Simulation summary

wurtzite zinc(II) oxide, oxygen interstitial (Oᵢ), overall spin moment 1 μB when the defect charge is +1, 0 μB when it is 0 by r²SCAN (remark: one charge would lose its carrier to a band; such energies were too low in their lab check) => Eem for electron capture at q = +1 (vertical, if radiative) 0.61 eV, vertical excitation energy from the VBM to the defect level, initial charge state +1 0.65 eV
cubic Y2O3 (space group Ia-3), Ge on Y's site, on the Y site with 6 O neighbours at a mean 2.28 Å, net spin 0 μB at charge +1 and 1 μB at charge 0 by HSE (remark: one charge is never the lowest (negative U); the host also self-traps holes; such energies were too low in their lab check) => classical (Franck-Condon) emission energy for radiative hole capture at charge 0 1.79 eV
4H-silicon carbide (space group P6₃mc), fluorine–magnesium defect pair (Fᵢ–Mg_Si), Si(h) site, total magnetization 1 μ_B (q = -2) and 0 μ_B (q = -3) by DD-r2SCAN (remark: one charge is never the lowest (negative U); the pair isn't bound at some charges; such values missed their lab check) => Eem for electron capture at q = -2 (vertical, if radiative) 0.44 eV, vertical electron photoionization energy of the defect in charge state -3 1.82 eV, classical (Franck-Condon) emission energy for radiative hole capture at charge -3 1.68 eV, vertical excitation energy from the VBM to the defect level, initial charge state -2 3.06 eV
cubic diamond (carbon), rhenium at a substitutional site (ReC), overall spin moment 1 μB when the defect charge is 0, 0 μB when it is -1 by r²SCAN (remark: such energies were too low in their lab check) => Eem for electron capture at q = 0 (vertical, if radiative) 1.66 eV, vertical electron photoionization energy of the defect in charge state -1 1.73 eV, classical (Franck-Condon) emission energy for radiative hole capture at charge -1 2.63 eV, vertical excitation energy from the VBM to the defect level, initial charge state 0 2.70 eV
IGZO (space group P2/m), tungsten–tin defect pair (WIn–SnIn), ordered cation arrangement, In site with 6 O at 2.19 Å average plus In site with 6 O at 2.19 Å average, magnetization 1 μB in charge state +3, 2 μB in charge state +2, metastable geometry in charge state +2 by HISS (remark: the pair isn't bound at some charges; such values missed their lab check) => Eem for electron capture at q = +3 (vertical, if radiative) 0.06 eV, vertical electron photoionization energy of the defect in charge state +2 2.36 eV, classical (Franck-Condon) emission energy for radiative hole capture at charge +2 1.69 eV, vertical excitation energy from the VBM to the defect level, initial charge state +3 3.99 eV
wurtzite gallium(III) nitride (space group P6₃mc), fluorine–vacancy defect pair (Fᵢ–Vac_Ga), overall spin moment 1 μB when the defect charge is -1, 0 μB when it is -2 by HISS (remark: such values missed their lab check) => Eem for electron capture at q = -1 (vertical, if radiative) 0.88 eV, vertical electron photoionization energy of the defect in charge state -2 2.38 eV, classical (Franck-Condon) emission energy for radiative hole capture at charge -2 1.68 eV, vertical excitation energy from the VBM to the defect level, initial charge state -1 3.18 eV
cubic boron nitride, nitrogen-on-boron antisite defect (NB), overall spin moment 0 μB when the defect charge is +2, 1 μB when it is +1 by HSE (remark: such energies were too low in their lab check) => Eem for electron capture at q = +2 (vertical, if radiative) 1.43 eV, vertical electron photoionization energy of the defect in charge state +1 5.79 eV, vertical excitation energy from the VBM to the defect level, initial charge state +2 4.36 eV
diamond cubic silicon, indium–germanium defect pair (InSi–GeSi), overall spin moment 1 μB when the defect charge is 0, 0 μB when it is -1 by HSE (remark: such energies were too low in their lab check) => Eem for electron capture at q = 0 (vertical, if radiative) 0.83 eV, vertical excitation energy from the VBM to the defect level, initial charge state 0 0.31 eV
bixbyite indium(III) oxide, iridium substitutional on indium (IrIn), In site type: 6 × O at mean 2.18 Å, spin polarization 2 μB at q = +2 and 1 μB at q = +1 by HISS (remark: the host also self-traps holes; such values missed their lab check) => classical (Franck-Condon) emission energy for radiative hole capture at charge +1 0.62 eV, vertical excitation energy from the VBM to the defect level, initial charge state +2 2.38 eV
wurtzite AlN (space group P63mc), W on Al's site, net spin 2 μB at charge +1 and 3 μB at charge 0 by DD-r2SCAN (remark: the spin is unsure; such values missed their lab check) => Eem for electron capture at q = +1 (vertical, if radiative) 1.27 eV, vertical electron photoionization energy of the defect in charge state 0 3.33 eV, classical (Franck-Condon) emission energy for radiative hole capture at charge 0 3.32 eV, vertical excitation energy from the VBM to the defect level, initial charge state +1 5.38 eV
cubic gallium(III) arsenide, hydrogen–oxygen defect pair (Hᵢ–O_As), overall spin moment 0 μB when the defect charge is +2, 1 μB when it is +1 by HSE (remark: one charge is never the lowest (negative U); such energies were too low in their lab check) => Eem for electron capture at q = +2 (vertical, if radiative) 0.25 eV, vertical electron photoionization energy of the defect in charge state +1 1.34 eV, vertical excitation energy from the VBM to the defect level, initial charge state +2 1.10 eV
monoclinic hafnia (space group P2₁/c), oxygen–hafnium divacancy (VO–VHf), O site type: 3 × Hf at mean 2.08 Å, spin polarization 1 μB at q = +1 and 0 μB at q = 0 by r²SCAN (remark: such energies were too low in their lab check) => Eem for electron capture at q = +1 (vertical, if radiative) 2.49 eV
magnesia (space group Fm3̄m), magnesium vacancy defect (VMg), overall spin moment 3 μB when the defect charge is +1, 2 μB when it is 0 by r²SCAN (remark: one charge would lose its carrier to a band; depends on the cell's size; such energies were too low in their lab check) => Eem for electron capture at q = +1 (vertical, if radiative) 5.33 eV, vertical excitation energy from the VBM to the defect level, initial charge state +1 0.36 eV
HZO (space group Pc), carbon substitutional on oxygen (CO), O site, CN = 2 Hf + 2 Zr, ⟨d⟩ = 2.19 Å, M = 0 μB (q = +4) and 1 μB (q = +3), metastable geometry for q = +4 by HSE (remark: it has rearranged away from the named sites; the host also self-traps holes; such energies were too low in their lab check) => classical (Franck-Condon) emission energy for radiative hole capture at charge +3 1.04 eV, vertical excitation energy from the VBM to the defect level, initial charge state +4 3.97 eV
sapphire (aluminum oxide), hydrogen–zinc defect pair (Hᵢ–Zn_Al), overall spin moment 2 μB when the defect charge is +2, 1 μB when it is +1 by r²SCAN (remark: it has rearranged away from the named sites; one charge would lose its carrier to a band; such energies were too low in their lab check) => Eem for electron capture at q = +2 (vertical, if radiative) 6.55 eV, vertical excitation energy from the VBM to the defect level, initial charge state +2 0.60 eV
diamond-cubic Ge (space group Fd-3m), B on Ge's site next to S on Ge's site, net spin 0 μB at charge +1 and 1 μB at charge 0 by HISS (remark: such values missed their lab check) => Eem for electron capture at q = +1 (vertical, if radiative) 0.34 eV, vertical electron photoionization energy of the defect in charge state 0 0.87 eV, classical (Franck-Condon) emission energy for radiative hole capture at charge 0 0.20 eV, vertical excitation energy from the VBM to the defect level, initial charge state +1 0.72 eV
monoclinic gallium(III) oxide, hydrogen–vacancy defect pair (Hᵢ–Vac_Ga), on Ga bonded to 4 O at 1.84 Å on average, magnetization 1 μB per cell at charge -1 and 0 μB per cell at charge -2, not the lowest-energy form at charge -2 by HISS (remark: such values missed their lab check) => Eem for electron capture at q = -1 (vertical, if radiative) 1.05 eV, vertical electron photoionization energy of the defect in charge state -2 3.88 eV
rutile (titania), chromium substitutional on titanium (CrTi), overall spin moment 1 μB when the defect charge is +1, 2 μB when it is 0 by r²SCAN (remark: depends on the cell's size; such energies were too low in their lab check) => Eem for electron capture at q = +1 (vertical, if radiative) 0.81 eV
alpha-quartz silicon dioxide (space group P3₂21), oxygen divacancy (VO–VO), overall spin moment 0 μB when the defect charge is +2, 1 μB when it is +1 by r²SCAN (remark: one charge is never the lowest (negative U); an unsure charge correction; such energies were too low in their lab check) => Eem for electron capture at q = +2 (vertical, if radiative) 2.19 eV, vertical electron photoionization energy of the defect in charge state +1 5.53 eV, classical (Franck-Condon) emission energy for radiative hole capture at charge +1 1.08 eV, vertical excitation energy from the VBM to the defect level, initial charge state +2 4.41 eV
hexagonal lanthana, silicon substitutional on lanthanum (SiLa), overall spin moment 0 μB when the defect charge is +1, 1 μB when it is 0 by r²SCAN (remark: one charge is never the lowest (negative U); depends on the cell's size; the host also self-traps holes; such energies were too low in their lab check) => classical (Franck-Condon) emission energy for radiative hole capture at charge 0 3.01 eV
rutile stannic oxide (space group P4₂/mnm), chromium substitutional on tin (CrSn), overall spin moment 2 μB when the defect charge is +2, 1 μB when it is +1 by HSE (remark: the spin is unsure; such energies were too low in their lab check) => Eem for electron capture at q = +2 (vertical, if radiative) 1.35 eV, vertical excitation energy from the VBM to the defect level, initial charge state +2 1.51 eV
monoclinic zirconium dioxide, palladium substitutional on zirconium (PdZr), total magnetic moment 1 μB for q = -1 and 0 μB for q = -2, metastable configuration at q = -1 by HISS (remark: such values missed their lab check) => Eem for electron capture at q = -1 (vertical, if radiative) 2.31 eV, vertical electron photoionization energy of the defect in charge state -2 4.81 eV
zinc-blende indium(III) phosphide, rhodium substitutional on indium (RhIn), overall spin moment 0 μB when the defect charge is +2, 1 μB when it is +1 by HISS (remark: such values missed their lab check) => Eem for electron capture at q = +2 (vertical, if radiative) 1.36 eV, vertical excitation energy from the VBM to the defect level, initial charge state +2 0.36 eV
zinc-blende aluminum arsenide (space group F4̄3m), titanium substitutional on aluminum (TiAl), overall spin moment 0 μB when the defect charge is +1, 1 μB when it is 0 by DD-r2SCAN (remark: such values missed their lab check) => Eem for electron capture at q = +1 (vertical, if radiative) 1.35 eV, vertical electron photoionization energy of the defect in charge state 0 1.71 eV, classical (Franck-Condon) emission energy for radiative hole capture at charge 0 0.64 eV, vertical excitation energy from the VBM to the defect level, initial charge state +1 1.00 eV
zinc-blende ZnTe, germanium substitutional on zinc (GeZn), overall spin moment 1 μB when the defect charge is +1, 0 μB when it is 0 by HSE (remark: such energies were too low in their lab check) => Eem for electron capture at q = +1 (vertical, if radiative) 1.13 eV, vertical electron photoionization energy of the defect in charge state 0 1.65 eV, classical (Franck-Condon) emission energy for radiative hole capture at charge 0 0.60 eV, vertical excitation energy from the VBM to the defect level, initial charge state +1 1.11 eV